Relaxed structures from a DFT study of the reaction H(g) + CH3* → CH4(g) (abstraction by a radical) at a surface Si atom on otherwise H-covered 3C-SiC(001)-2×1

They can include metastable forms and reference structures, such as a clean host or a free molecule. Learned potentials proposed many of the starting structures, and made any amorphous part.

A slab (C49H34Si64), relaxed in r2SCAN+rVV10 with the first 48 atoms held:
147
Lattice="12.311 0 0 0 12.311 0 0 0 22.5" pbc="T T F"
H 1.539 1.739 6
H 4.617 1.739 6
H 7.694 1.739 6
H 10.772 1.739 6
H 1.539 4.416 6
H 4.617 4.416 6
H 7.694 4.416 6
H 10.772 4.416 6
H 1.539 7.895 6
H 4.617 7.895 6
H 7.694 7.895 6
H 10.772 7.895 6
H 1.539 10.572 6
H 4.617 10.572 6
H 7.694 10.572 6
H 10.772 10.572 6
Si 1.539 1.21 7.393
Si 4.617 1.21 7.393
Si 7.694 1.21 7.393
Si 10.772 1.21 7.393
Si 1.539 4.946 7.393
Si 4.617 4.946 7.393
Si 7.694 4.946 7.393
Si 10.772 4.946 7.393
Si 1.539 7.365 7.393
Si 4.617 7.365 7.393
Si 7.694 7.365 7.393
Si 10.772 7.365 7.393
Si 1.539 11.101 7.393
Si 4.617 11.101 7.393
Si 7.694 11.101 7.393
Si 10.772 11.101 7.393
C 0 1.539 8.399
C 3.078 1.539 8.399
C 6.156 1.539 8.399
C 9.233 1.539 8.399
C 0 4.617 8.399
C 3.078 4.617 8.399
C 6.156 4.617 8.399
C 9.233 4.617 8.399
C 0 7.694 8.399
C 3.078 7.694 8.399
C 6.156 7.694 8.399
C 9.233 7.694 8.399
C 0 10.772 8.399
C 3.078 10.772 8.399
C 6.156 10.772 8.399
C 9.233 10.772 8.399
Si 3.091 0 9.526
Si 6.144 0 9.526
Si 9.246 0 9.525
Si 12.3 0 9.526
Si 3.091 3.078 9.457
Si 6.144 3.078 9.457
Si 9.243 3.078 9.457
Si 12.299 3.077 9.455
Si 3.091 6.155 9.528
Si 6.143 6.156 9.528
Si 9.243 6.156 9.528
Si 12.298 6.155 9.525
Si 3.091 9.233 9.457
Si 6.144 9.233 9.457
Si 9.243 9.233 9.457
Si 12.299 9.234 9.455
C 1.539 3.077 10.532
C 7.692 3.08 10.536
C 1.539 9.234 10.532
C 7.692 9.231 10.536
C 1.54 0 10.575
C 4.617 0 10.627
C 7.696 0 10.573
C 10.773 0 10.626
C 4.618 3.08 10.59
C 10.773 3.075 10.582
C 1.538 6.155 10.574
C 4.618 6.156 10.632
C 7.691 6.156 10.58
C 10.772 6.155 10.625
C 4.618 9.231 10.59
C 10.773 9.236 10.582
Si 1.54 1.552 11.623
Si 7.696 1.552 11.62
Si 1.537 4.602 11.62
Si 7.689 4.606 11.632
Si 1.537 7.709 11.62
Si 7.689 7.706 11.632
Si 1.54 10.759 11.623
Si 7.696 10.759 11.62
Si 4.618 1.552 11.717
Si 10.773 1.551 11.715
Si 4.619 4.606 11.726
Si 10.771 4.6 11.71
Si 4.619 7.705 11.725
Si 10.772 7.711 11.71
Si 4.618 10.759 11.717
Si 10.773 10.76 11.715
C 0.021 1.545 12.758
C 3.059 1.546 12.76
C 6.178 1.543 12.755
C 9.215 1.545 12.757
C 0.016 4.607 12.753
C 3.054 4.61 12.758
C 6.172 4.616 12.783
C 9.219 4.605 12.752
C 0.016 7.704 12.753
C 3.054 7.701 12.758
C 6.172 7.695 12.782
C 9.219 7.706 12.752
C 0.02 10.766 12.758
C 3.059 10.765 12.76
C 6.178 10.768 12.755
C 9.215 10.766 12.757
Si 0.348 0 13.788
Si 2.73 0 13.789
Si 6.506 0 13.786
Si 8.887 0 13.787
Si 0.346 3.078 13.803
Si 2.727 3.079 13.804
Si 6.508 3.069 13.805
Si 8.889 3.078 13.801
Si 0.336 6.156 13.777
Si 2.706 6.155 13.776
Si 6.523 6.156 13.835
Si 8.892 6.156 13.771
Si 0.346 9.233 13.802
Si 2.727 9.232 13.804
Si 6.508 9.242 13.804
Si 8.889 9.233 13.801
H 3.438 0 15.095
H 5.794 0 15.09
H 9.596 0 15.092
H 11.95 0 15.093
H 5.798 3.026 15.108
H 3.446 3.085 15.105
H 9.606 3.078 15.102
H 11.942 3.079 15.104
H 3.361 6.155 15.102
H 9.599 6.155 15.08
H 11.948 6.156 15.087
H 3.446 9.226 15.105
H 9.606 9.233 15.102
H 11.941 9.231 15.104
H 5.798 9.284 15.107
C 5.876 6.156 15.606
H 5.276 5.273 15.821
H 5.267 7.035 15.819
H 6.726 6.161 16.292

A slab (C49H34Si64), relaxed in r2SCAN+rVV10 with the first 48 atoms held:
147
Lattice="12.311 0 0 0 12.311 0 0 0 25" pbc="T T F"
H 1.539 1.739 6
H 4.617 1.739 6
H 7.694 1.739 6
H 10.772 1.739 6
H 1.539 4.416 6
H 4.617 4.416 6
H 7.694 4.416 6
H 10.772 4.416 6
H 1.539 7.895 6
H 4.617 7.895 6
H 7.694 7.895 6
H 10.772 7.895 6
H 1.539 10.572 6
H 4.617 10.572 6
H 7.694 10.572 6
H 10.772 10.572 6
Si 1.539 1.21 7.393
Si 4.617 1.21 7.393
Si 7.694 1.21 7.393
Si 10.772 1.21 7.393
Si 1.539 4.946 7.393
Si 4.617 4.946 7.393
Si 7.694 4.946 7.393
Si 10.772 4.946 7.393
Si 1.539 7.365 7.393
Si 4.617 7.365 7.393
Si 7.694 7.365 7.393
Si 10.772 7.365 7.393
Si 1.539 11.101 7.393
Si 4.617 11.101 7.393
Si 7.694 11.101 7.393
Si 10.772 11.101 7.393
C 0 1.539 8.399
C 3.078 1.539 8.399
C 6.156 1.539 8.399
C 9.233 1.539 8.399
C 0 4.617 8.399
C 3.078 4.617 8.399
C 6.156 4.617 8.399
C 9.233 4.617 8.399
C 0 7.694 8.399
C 3.078 7.694 8.399
C 6.156 7.694 8.399
C 9.233 7.694 8.399
C 0 10.772 8.399
C 3.078 10.772 8.399
C 6.156 10.772 8.399
C 9.233 10.772 8.399
Si 3.091 0 9.526
Si 6.144 0 9.526
Si 9.246 0 9.525
Si 12.3 0 9.526
Si 3.091 3.078 9.457
Si 6.144 3.078 9.457
Si 9.243 3.078 9.457
Si 12.299 3.077 9.455
Si 3.091 6.155 9.528
Si 6.143 6.156 9.528
Si 9.243 6.156 9.528
Si 12.298 6.155 9.525
Si 3.091 9.233 9.457
Si 6.144 9.233 9.457
Si 9.243 9.233 9.457
Si 12.299 9.234 9.455
C 1.539 3.077 10.532
C 7.692 3.08 10.536
C 1.539 9.234 10.532
C 7.692 9.231 10.536
C 1.54 0 10.575
C 4.617 0 10.627
C 7.696 0 10.573
C 10.773 0 10.626
C 4.618 3.08 10.59
C 10.773 3.075 10.582
C 1.538 6.155 10.574
C 4.618 6.156 10.632
C 7.691 6.156 10.58
C 10.772 6.155 10.625
C 4.618 9.231 10.59
C 10.773 9.236 10.582
Si 1.54 1.552 11.623
Si 7.696 1.552 11.62
Si 1.537 4.602 11.62
Si 7.689 4.606 11.632
Si 1.537 7.709 11.62
Si 7.689 7.706 11.632
Si 1.54 10.759 11.623
Si 7.696 10.759 11.62
Si 4.618 1.552 11.717
Si 10.773 1.551 11.715
Si 4.619 4.606 11.726
Si 10.771 4.6 11.71
Si 4.619 7.705 11.725
Si 10.772 7.711 11.71
Si 4.618 10.759 11.717
Si 10.773 10.76 11.715
C 0.021 1.545 12.758
C 3.059 1.546 12.76
C 6.178 1.543 12.755
C 9.215 1.545 12.757
C 0.016 4.607 12.753
C 3.054 4.61 12.758
C 6.172 4.616 12.783
C 9.219 4.605 12.752
C 0.016 7.704 12.753
C 3.054 7.701 12.758
C 6.172 7.695 12.782
C 9.219 7.706 12.752
C 0.02 10.766 12.758
C 3.059 10.765 12.76
C 6.178 10.768 12.755
C 9.215 10.766 12.757
Si 0.348 0 13.788
Si 2.73 0 13.789
Si 6.506 0 13.786
Si 8.887 0 13.787
Si 0.346 3.078 13.803
Si 2.727 3.079 13.804
Si 6.508 3.069 13.805
Si 8.889 3.078 13.801
Si 0.336 6.156 13.777
Si 2.706 6.155 13.776
Si 6.523 6.156 13.835
Si 8.892 6.156 13.771
Si 0.346 9.233 13.802
Si 2.727 9.232 13.804
Si 6.508 9.242 13.804
Si 8.889 9.233 13.801
H 3.438 0 15.095
H 5.794 0 15.09
H 9.596 0 15.092
H 11.95 0 15.093
H 5.798 3.026 15.108
H 3.446 3.085 15.105
H 9.606 3.078 15.102
H 11.942 3.079 15.104
H 3.361 6.155 15.102
H 9.599 6.155 15.08
H 11.948 6.156 15.087
H 3.446 9.226 15.105
H 9.606 9.233 15.102
H 11.941 9.231 15.104
H 5.798 9.284 15.107
C 5.876 6.156 15.606
H 5.276 5.273 15.821
H 5.267 7.035 15.819
H 6.726 6.161 16.292
